{"compound": "W(110)-(2×1)-O (θ = 1/2, 3-fold hollow sites)", "system": "O atom (in O2Ru; bonded to Ru, and to 3 W of the surface) of reacted RuO4 (split into O2Ru (on W) and 2 × O (on W)), at a coverage of 0.88/nm²", "method": "RPBE ΔSCF on r2SCAN+rVV10 geometries", "remark": "not checked against measurements; other products may be lower", "core-level O 1s binding-energy shift (relative to O bonded to Ru in gaseous RuO4, after adding the adsorbate-free surface's work function) [eV]": -3.57}
{"compound": "Sn substitution for Ti at the (113) TB of C54 TiSi₂", "system": "one solute atom per 0.72 nm², Miller indices for the setting with short a, intermediate b and long c", "method": "PBEsol", "remark": "not checked against measurements; the fracture surfaces are metastable", "Rice-Wang change in the work of separation per solute atom (negative if embrittling) (solute left where the cleavage finds it) [eV]": -1.79}
{"compound": "W(110)/w-Al₀.₆₇Sc₀.₃₃N(0001)/W(110) capacitor in short circuit", "system": "8 cation planes thick, ordered alloy with zigzag chains of the rarer cation, bcc W strained to fit the film, abrupt single-domain model, with 1/3 N removed for each outermost cation at its top interface, polarized away from the top interface", "method": "r2SCAN+rVV10", "remark": "not checked against measurements; includes any change in the interface's reconstruction", "energy change from the stoichiometric interface (relative to N2 at 0 K, uncorrected) [eV per N removed]": 2.14}
{"compound": "Si(001)–Si₃N₄ interface", "system": "N atom (bonded to 3 Si at 1.71 to 1.83 Å; 3.1 Å from the defect's centre; 0.4 Å into the Si from the interface) at an N vacancy with added 2 F (charge +1; 0.2 Å into the Si from the interface) in a stack", "method": "HSE06", "remark": "one small model of the interface", "intrinsic-atomic-orbital (IAO) charge of N (ground state) [e]": -1.05}
{"compound": "CH₃CH(a) → CH₂CH(a) + H(a) on the Al-terminated (100) face of NiAl", "method": "r2SCAN+rVV10//rev-vdW-DF2", "remark": "not checked against measurements", "reaction energy (each species adsorbed separately) [eV]": -0.21}
{"compound": "bare Ir(111)", "system": "reaction Et* → CH2=CH2* + H* (ligand's decomposition on a metal; following C2H6 → Et* + H), 1.02 nm² cell", "method": "transition-state theory on r2SCAN+rVV10", "log10 of the rate constant of crossing the barrier in s⁻¹ (100 °C)": 8.1, "log10 of the rate constant of crossing the barrier in s⁻¹ (200 °C)": 9.0, "log10 of the rate constant of crossing the barrier in s⁻¹ (300 °C)": 9.7, "log10 of the rate constant of crossing the barrier in s⁻¹ (400 °C)": 10.2}
{"compound": "bare (101̄0) face of AlN", "system": "C atom (in C4F3; bonded to 2 C, and to N of the surface) of reacted hexafluorobutadiene (split into 3 × F (on Al) and C4F3 (on Al and N)), at a coverage of 1.08/nm²", "method": "r2SCAN ΔSCF on r2SCAN+rVV10 geometries", "remark": "not checked against measurements; other products may be lower", "initial-state part of the C 1s shift (relative to C bonded to 2 C and F in gaseous C4F6) [eV]": -0.54}
{"compound": "CdTe (cadmium(II) telluride)", "space_group": "F4̄3m", "system": "shear plane (110), shear direction [11̄0], remaining stresses zero", "method": "r2SCAN", "volume change (at 1.4% shear strain) [%]": 0.0, "volume change (at 3.5% shear strain) [%]": 0.0, "volume change (at 7% shear strain) [%]": -0.1, "volume change (at 10.5% shear strain) [%]": -0.3, "volume change (at 14% shear strain) [%]": -0.6, "volume change (at 17.5% shear strain) [%]": -1.0}
{"compound": "4H-carborundum", "system": "Al–F defect pair (Al_Si–Fᵢ), at the h site of Si, total magnetic moment 0 μ_B for q = 0 and 1 μ_B for q = -1, metastable configuration for q = 0", "method": "HSE06", "remark": "one charge is never the lowest (negative U)", "mass-weighted displacement ΔQ between the charge states (0/-1) [amu^½ Å]": 7.28, "largest displacement of an atom between the charge states (0/-1) [Å]": 1.51}
{"compound": "the gas-phase dissociation Nb(O)HEt2 → NbHEt2 + O", "method": "B2GP-PLYP-D3(BJ)//ωB97X-D3(BJ)", "remark": "not checked against measurements", "bond dissociation energy at 0 K [eV]": 8.00}
{"compound": "interstitial C near the interface of SiO2 on the polar faces of 4H-SiC (model 3)", "system": "4.8 Å into the amorphous SiO2 from interface 1, the Si face, (0001), of 4H-SiC against SiO2, bonded to 1 O + 1 Si at charge +2, bonded to 1 O + 2 Si at charge -2", "method": "HSE06", "remark": "one site in one model; one charge is only metastable; includes a wider rearrangement of the stack; the defect moves or rebonds away from this site; its depth differs with its charge; this method missed its lab check; includes rebonding", "vertical level above valence band of 4H-SiC (charge +1 to 0) [eV]": 1.41, "relaxation energy after the vertical transition (charge +1 to 0) [eV]": 1.50, "mass-weighted displacement ΔQ between the charge states (+1/0) [amu^½ Å]": 15.4}
{"compound": "Mg diffusion along the coincidence interface of Cu(111) with N-terminated wurtzite AlN(000-1)", "system": "matched at 13:9 surface cells, rotated by 13.9°, AlN strained by -2.2% and -2.2%", "method": "r2SCAN", "remark": "this method missed its lab check; an idealized interface; the cell's two interfaces act on each other across the thin layer", "segregation energy from its most stable site in bulk Cu (negative if bound) [eV]": -1.91}
{"compound": "amorphous ternary oxide containing gallium and zinc in a mole ratio of 1 to 1", "system": "O atom (bonded to 3 Ga; 3.11 Å from the defect) at an O vacancy holding two H (charge 0; as two H on metals; the missing O was bonded to 2 Ga and 1 Zn; nearest metals Ga at 1.8 Å, Ga at 1.9 Å, Zn at 2.4 Å, Zn at 2.6 Å and Ga at 3.4 Å)", "method": "r2SCAN", "remark": "not checked against measurements; a learned potential made the glass; includes a lasting rearrangement of the glass; with the core hole its sign may differ", "initial-state O 1s binding-energy shift (relative to its element's mean in the defect-free film) [eV]": 0.28, "initial-state O 1s binding-energy shift (relative to the same atom without the defect) [eV]": 0.01}
{"compound": "amorphous ternary oxide containing indium and zinc in a mole ratio of 5 to 1", "system": "O atom (bonded to 4 In; 3.39 Å from the defect) at interstitial H (charge -1; as H on metal; nearest metals In at 1.8 Å, In at 1.9 Å, Zn at 2.2 Å, Zn at 3.5 Å and In at 3.5 Å)", "method": "LAK on r2SCAN geometries", "remark": "such values missed their lab check; a learned potential made the glass; usually not the lowest form at this charge; the sign means little, as η is near 1", "quadrupole coupling C_Q of ¹⁷O [MHz]": 2.13}
{"compound": "amorphous ternary oxide containing indium and gallium in a mole ratio of 1 to 2", "system": "Ga atom (bonded to 5 O; 3.27 Å from the defect) at interstitial H (charge +1; as a hydroxyl; nearest metals Ga at 2.5 Å, In at 2.9 Å, In at 2.9 Å, Ga at 3.0 Å and Ga at 3.2 Å)", "method": "HSE06 on r2SCAN geometries", "remark": "such values missed their lab check; a learned potential made the glass; the structure isn't a minimum in HSE06", "quadrupole coupling C_Q of ⁷¹Ga [MHz]": 22.9}
{"compound": "amorphous SiO₂ surface with OSiMe3 and OH densities of 2.1 and 2.1 nm⁻², respectively", "system": "F atom (bonded to Mo; one of 6 alike) of intact adsorbed MoF6, at a coverage of 0.69/nm²", "method": "r2SCAN+rVV10", "remark": "one small patch, and a learned potential made the glass; the surface is metastable, as it has a lower form; at best metastable, as a reacted form is lower", "bond length F-Mo [Å]": 1.85, "height above the adsorbate-free surface's top heavy atom [Å]": -3.7}
{"compound": "non-crystalline In₂O₃", "system": "O atom (bonded to 4 In; 3.27 Å from the defect) at interstitial H (charge -1; as a hydroxyl; nearest metals In at 2.6 Å, In at 2.7 Å, In at 2.7 Å, In at 2.8 Å and In at 2.9 Å)", "method": "r2SCAN", "remark": "not checked against measurements; a learned potential made the glass; it may ionize in a larger cell; metals trap two of the electrons, and in HSE06 such forms are almost never as stable as charge +1; includes a lasting rearrangement of the glass; without the cell's charged background, about 0.2 eV higher per unit of positive charge; with the core hole its sign may differ", "initial-state O 1s binding-energy shift (relative to its element's mean in the defect-free film) [eV]": 0.24, "initial-state O 1s binding-energy shift (relative to the same atom without the defect) [eV]": -0.26}
{"compound": "isolated Ge adatom on Ni(100)", "method": "RPBE", "distance to the nearest Ni atom (at the easiest hop's saddle) [Å]": 2.28, "height above the clean surface's outermost atom (at the easiest hop's saddle) [Å]": 1.88, "Bader charge (at the easiest hop's saddle) [e]": 0.26, "magnitude of its Hirshfeld spin moment (at the easiest hop's saddle) [μB]": 0.12}
{"compound": "adsorbed AlHCl₂ → adsorbed AlCl₂ + adsorbed H on η2-CuAl(001) with Al/Cu termination, lattice axes labelled so that b < c < a", "method": "rev-vdW-DF2", "remark": "this method missed its lab check", "activation barrier from the adsorbed reactant [eV]": 0.73, "energy of the transition state relative to the gas-phase reactant [eV]": -1.36}
{"compound": "alpha-aluminum(III) oxide", "system": "substitutional Tc on the Al site (Tc_Al), total magnetic moment 1 μB for q = +3 and 2 μB for q = +2", "method": "DD-r2SCAN + one-dimensional multiphonon theory with HSE06 coupling", "remark": "the repulsion is overstated; depends on where the coupling is taken; such values missed their lab check badly, and real capture can be far faster", "direct multiphonon capture cross-section at 300 K (hole capture at charge +2) [cm²]": 2.8e-22}
{"compound": "clean (111)B surface of InAs with 2×2 reconstruction", "system": "neutral Al atom on In's site, 1.92 nm² simulation cell", "method": "r2SCAN+rVV10", "mean length of the Al atom's bonds to the host (in the second atomic layer) [Å]": 2.45, "mean length of the Al atom's bonds to the host (in the fourth atomic layer) [Å]": 2.48, "mean length of the Al atom's bonds to the host (in the sixth atomic layer) [Å]": 2.47}
{"compound": "CrF₃ (bulk)", "space_group": "R-3c", "system": "etch reaction CrF3(s) + 2 CH4(g) → CrF(CH3)2(g) + 2 HF(g)", "method": "rev-vdW-DF2//r2SCAN+rVV10", "remark": "only r2SCAN+rVV10 has a lab check's verdict", "overall reaction energy per atom removed [eV]": 5.86}
{"compound": "H interstitial in an amorphous In-W mixed oxide (In:W = 5:1 by moles of metal)", "system": "average over sites", "method": "DD-PBE0", "remark": "a learned potential made the glass; not checked against measurements; single trapped electrons weren't searched, and may be lower in hybrids", "transition level below conduction band (+1/-1) [eV]": -0.01, "transition level below conduction band (+1/-1, after any downhill hop at each charge) [eV]": 0.00, "transition level below conduction band (+1/-1, counting only the hydride at -1) [eV]": -0.41}
{"compound": "ScAl", "space_group": "Pm3̄m", "system": "substrate-free layer, 0.72 nm thick, parallel to the (110) plane, 3-atomic-layer-thick film", "method": "r2SCAN", "density of states at the Fermi level [states/(eV atom)]": 0.931}